Computed values

An interstitial B atom (Bᵢ) in titanium aluminide (TiAl) (P4/mmm, no. 123) (B incorporated from B₂H₆ with loss of H₂, at its preferred site coordinated to 2 Al and 4 Ti) was studied in PBEsol on rescaled r2SCAN geometries (remark: not checked against measurements; run without spin, though r2SCAN would give the crystal moments), where its solution energy (without zero-point energy) equals 0.11 eV and its solution energy (with zero-point energy from r2SCAN) equals -0.21 eV. Within harmonic transition-state theory on r2SCAN+rVV10//rev-vdW-DF2, the bimolecular surface reaction of WCl₅ and BH₂ adsorbates to WCl₄ and BH₂Cl adsorbates on the (110) face of tungsten (remark: the same calculation in rev-vdW-DF2 missed its lab check on barriers; only an estimate, as no saddle converged) is found to have a log10 of the forward rate constant in s⁻¹ (200 °C, per site at unit coverages) of 8.2, a log10 of the forward rate constant in s⁻¹ (300 °C, per site at unit coverages) of 8.7, a log10 of the forward rate constant in s⁻¹ (400 °C, per site at unit coverages) of 9.1 and a log10 of the backward rate constant in s⁻¹ (300 °C, per site at unit coverages) of 10.0. Within r²SCAN, a Zn atom (bonded to 4 O; 3.67 Å from the defect) at an O vacancy holding one H (charge +1; as H on metal; the missing O was bonded to 4 Zn; nearest metals Zn at 2.0 Å, Zn at 2.1 Å, Zn at 2.2 Å, Zn at 2.6 Å and Zn at 3.6 Å) in amorphous In-Zn oxide (In:Zn = 1:5) (remark: not checked against measurements; a learned potential made the glass; includes a lasting rearrangement of the glass; without the cell's charged background, about 0.2 eV higher per unit of positive charge; with the core hole its sign may differ) is found to have an initial-state Zn 1s binding-energy shift (relative to its element's mean in the defect-free film) of 0.23 eV and an initial-state Zn 1s binding-energy shift (relative to the same atom without the defect) of 0.25 eV. An O atom (bonded to 3 In and 1 Zn; 3.38 Å from the defect) at interstitial H (charge -1; as a hydroxyl; nearest metals Zn at 2.2 Å, In at 2.4 Å, In at 2.6 Å, In at 2.7 Å and Ga at 3.0 Å) in amorphous indium gallium zinc oxide with an atomic ratio of In:Ga:Zn = 3:1:2 was studied in r²SCAN (remark: such values missed their lab check; a learned potential made the glass; metals trap two of the electrons, and in HSE06 such forms are almost never as stable as charge +1), where its quadrupole coupling C_Q of ¹⁷O equals -2.06 MHz and its field-gradient asymmetry η equals 0.40. a free pair of neutral magnesium and tellurium atoms (lowest electronic state found, classical scattering, repulsive part of the potential, vs. center-of-mass energy) was studied in scalar-relativistic Hartree-Fock (remark: not checked against measurements; the basis may hold a barely bound electron too tightly), where its momentum-transfer cross section (at 3000 eV) equals 0.546 Å². SrAu₂ intermetallic (Imma, no. 74) (r2SCAN-relaxed structure, a < b < c) was studied in LAK + Boltzmann transport with a constant mean free path (remark: not checked against measurements), where its transverse orbital magnetoresistance Δρ/ρ (averaged over three axes, with field times mean free path at 100 T nm) equals 2.1 %, its transverse orbital magnetoresistance Δρ/ρ (averaged over three axes, with field times mean free path at 1000 T nm) equals 47 %, its longitudinal orbital magnetoresistance Δρ/ρ (averaged over three axes, with field times mean free path at 100 T nm) equals 0.97 % and its longitudinal orbital magnetoresistance Δρ/ρ (averaged over three axes, with field times mean free path at 1000 T nm) equals 15 %. the reaction ScCl2* → ScCl* + Cl* on Sc/Si-terminated ScSi(010) (axes c < a < b) was studied in optB88-vdW//rev-vdW-DF2 (remark: the same calculation in rev-vdW-DF2 missed its lab check; the program warned about an electronic state; no saddle was found on the path), where its energy of the proposed path's top above the adsorbed reactant equals 0.93 eV. Within ωB97M-V/SMD//B3LYP-D4 with no outer waters, the aqueous conversion of [Cu(C4H4NO2)(H2O)4]⁺ (square pyramidal, doublet, ligand bound by 1 amide N) to [Cu(C4H4NO2)(H2O)3]⁺ (square planar, doublet, ligand bound by 1 amide N) (balanced by liquid water; ligand, in any protonation state: succinimidate) (remark: not checked against measurements) is found to have a standard Gibbs energy change at 25 °C of 10.6 kJ/mol. Within transition-state theory on optB88-vdW//r2SCAN+rVV10, the reaction O-H* + Mo(MeCp)(CO)2(NO) → O-Mo(CO)2(NO)* + MeCpH (Mo(MeCp)(CO)2(NO) = dicarbonyl(methylcyclopentadienyl)(nitrosyl)molybdenum) on hydroxylated monoclinic ZrO2(-111), with 4.5 bridging OH per nm² (1.33 nm² cell, gas at 10 Pa) (remark: r2SCAN+rVV10 missed its lab check on sticking probabilities; with estimated vibrations) is found to have a Arrhenius activation energy of the reaction from the adsorbed state (250 °C) of 0.84 eV, a log10 of the rate constant of the reaction from the adsorbed state in s⁻¹ (250 °C) of 5.0, a log10 of the reverse rate constant in s⁻¹ (250 °C) of 10.8 and a log10 of the reaction probability per collision (250 °C) of -4.6. Within transition-state theory on HSE06-D3(BJ)//r2SCAN+rVV10, the reaction [CHO2]* + Hf(NMe2)4 → NMe2* + [CHO2]Hf(NMe2)3 (Hf(NMe2)4 = tetrakis(dimethylamido)hafnium) at a full inhibitor layer of HCOOH (bound by HCOOH + OH* → CHO2* + H2O; 4.1 per nm²) on a-SiO₂ (4.1 OH/nm²) (1.45 nm² supercell, gas pressure 10 Pa) (remark: not checked against measurements; an unconfirmed saddle; one patch of a glass that a learned potential made; the slab has a lower form; with estimated vibrations) is found to have a log10 of the net rate per site in s⁻¹, ignoring competing reactions (150 °C) of -12.5, a log10 of the net rate per site in s⁻¹, ignoring competing reactions (250 °C) of -11.2 and a log10 of the net rate per site in s⁻¹, ignoring competing reactions (350 °C) of -10.2. the aqueous-phase oxidation of Ge(SiH₃)(OH)₂-SiH₃ (a cluster representing SiGe) at the Ge-Si bond by the HO₂⁻ ion (1 M etchant, +6 explicit H2O, multi-step oxidation) was studied in ωB97M-V/C-PCM//B3LYP-D4 (remark: this method missed its lab check; the change with temperature is unreliable; ωB97M-V's barriers for Ge and SiGe are far above those from measured etch rates), where its log10 of the Eyring rate per bond in s⁻¹ (80 °C, 1 mol/L of etchant) equals 10.2. Within RPBE//r2SCAN+rVV10, the etch step HCl(g) → Cl (on 1 Si) + H (on 1 Co and 1 Si) (HCl breaking its H-Cl bond) on bare CoSi2(111), ending in a Si-Co-Si trilayer (1.10 nm² cell) (remark: not checked against measurements) is found to have an adsorption energy before reaction (negative if bound) of 0.00 eV and a reaction energy (from the separated reactants to the product) of -0.91 eV. Within HSE, an O vacancy (charge +1; the missing O was bonded to 2 In, 1 Ga and 1 Zn; nearest metals In at 2.1 Å, Zn at 2.2 Å, In at 2.4 Å, Ga at 3.0 Å and Zn at 3.1 Å) in amorphous indium gallium zinc oxide with an atomic ratio of In:Ga:Zn = 1:3:2 (remark: not checked against measurements; a learned potential made the glass) is found to have an energy relative to the mean of the two neighbouring charge states (positive if this form is never stable) of 0.25 eV. Within CCSD(T) with measured sublimation enthalpies and rev-vdW-DF2's formation energy of the solid, the deposition reaction Ni(CH₂CHCH₂)₂ + Si₂H₆ → NiSi₂ + 3 C₂H₂ + 5 H₂ (solid NiSi₂, all other species gaseous) is found to have a reaction enthalpy at 298 K of 3.59 eV. A lattice C atom given an initial recoil energy in carbon (C) (Fd3̄m, no. 227) (E_PKA = 39.1 eV, one run, T = 0 K, 184 atoms, CN = 4 (C), initial velocity along [-1 -0.52 -0.09], 43° off the PKA→bonded neighbor vector, impact parameter b = 0.8 Å to C 2.4 Å ahead) was studied in HSE06 on r2SCAN geometries (remark: not checked against measurements), where its potential energy over the perfect crystal's (at the trajectory's highest frame) equals 34.48 eV. Sr-doped antipolar orthorhombic Pbca ZrO₂ with 3.12% Sr on the cation sites and 1.56% charge-compensating O vacancies on the O sites (polar-phase (001) in-plane lattice, ε∥ = -3%, this phase in its lowest-energy epitaxial orientation, single quasirandom Zr₃₁SrO₆₃ supercell) was studied in GGA-PBEsol (remark: not checked against measurements), where its energy relative to the polar Pca21 film equals -78.7 meV per formula unit. The reaction O-H* + HfCl4 → O-HfCl3* + HCl at a full inhibitor layer of butanethiol (bound by BuSH + OH* → C4H9S* + H2O; 3.3 per nm²), less one molecule per cell, on amorphous HfO2 with 6.7 OH per nm² (1.19 nm² cell) was studied in ωB97M-V//r2SCAN+rVV10 (remark: not checked against measurements; one patch of a glass that a learned potential made), where its reaction energy (from the separated reactants to the adsorbed products) equals -1.32 eV. The reaction [C5H4N]* + RuCp2 → C5H5* + [C5H4N]Ru(C5H5)* (RuCp2 = bis(cyclopentadienyl)ruthenium) at a full inhibitor layer of pyridine (bound by pyridine → C5H4N* + ½ H2; 4.5 per nm²) on bare TiN(100) (1.78 nm² cell) was studied in rev-vdW-DF2//r2SCAN+rVV10 (remark: not checked against measurements; from a constrained structure, not a true saddle), where its transition-state energy (relative to the separated reactants) equals 5.70 eV and its activation barrier (from the adsorbed state) equals 6.23 eV. Within PBE0-D3(BJ)//ωB97X-D3(BJ), gaseous MnOF (name: fluorooxomanganese) (remark: not checked against measurements) is found to have a vertical ionization energy of 10.55 eV, an adiabatic ionization energy of 10.33 eV, a vertical electron affinity of 2.11 eV, an adiabatic electron affinity of 2.24 eV and an anion vertical detachment energy of 2.41 eV. gaseous Cr(CO)5 (name: pentacarbonylchromium) was studied in B2GP-PLYP-D3(BJ)//ωB97X-D3(BJ) (remark: not checked against measurements; spin-contaminated), where its adiabatic electron affinity equals 1.79 eV and its anion vertical detachment energy equals 2.04 eV. gaseous ReI3⁻ (sextet, anion of: rhenium triiodide) was studied in ωB97X-D3(BJ), where its harmonic wavenumber (mode 1 of 6 in ascending order) equals 21 cm-1, its harmonic wavenumber (mode 2 of 6 in ascending order) equals 21 cm-1, its harmonic wavenumber (mode 3 of 6 in ascending order) equals 42 cm-1, its harmonic wavenumber (mode 4 of 6 in ascending order) equals 148 cm-1, its harmonic wavenumber (mode 5 of 6 in ascending order) equals 186 cm-1 and its harmonic wavenumber (mode 6 of 6 in ascending order) equals 188 cm-1. Within PBE0-D3(BJ)//ωB97X-D3(BJ), the gas-phase dissociation BH(OH) → BH + OH (remark: not checked against measurements) is found to have a bond dissociation energy at 0 K of 5.82 eV. a free-standing (101) film of 3 cation layers cut from tetragonal (P42/nmc) Hf0.5Zr0.5O2 (indexed on a 3.6 × 3.6 × 5.2 Å cell, Hf and Zr in alternate planes, with 4 × (O replaced by 2 F) on each face per 45 Å² cell) was studied in r2SCAN+rVV10 (remark: not checked against measurements; the film left that phase as it relaxed, and what it became depends on the search; the phase may yet survive in DFT), where its mean bond length in cation layer 1 (counted from the face with the higher vacuum level) equals 2.103 Å, its mean bond length in cation layer 2 (counted from the face with the higher vacuum level) equals 2.119 Å and its mean bond length in cation layer 3 (counted from the face with the higher vacuum level) equals 2.106 Å. Within ωB97M-V//ωB97X-D3(BJ), the gas-phase dissociative electron attachment e⁻ + Se(SH)2 → Se(SH) + SH⁻ (remark: not checked against measurements) is found to have a thermochemical threshold energy at 0 K of -0.13 eV.